ordered Mg0.125Zn0.875Se (space group #216), palladium replacing magnesium, ordered phase of the alloy / DD-RSH-CAM / distance from the Pd atom to its nearest neighbour, Se (charge +1): 2.46 Å / displacement of the Pd atom from the lattice site (charge +1): 0.03 Å / distance from the Pd atom to its nearest neighbour, Se (charge 0): 2.47 Å / displacement of the Pd atom from the lattice site (charge 0): 0.14 Å / distance from the Pd atom to its nearest neighbour, Se (charge -1): 2.50 Å / displacement of the Pd atom from the lattice site (charge -1): 0.07 Å